Computed values

1. RbFeP3O9 (R3): DFT-r2SCAN magnetic moment 0.29 μB/atom